First-principles data

- Ti3MoC3(001) surface (space group Cmcm, orthorhombic), slab thickness = 10.7 Å: PBEsol work function Φ 4.23 eV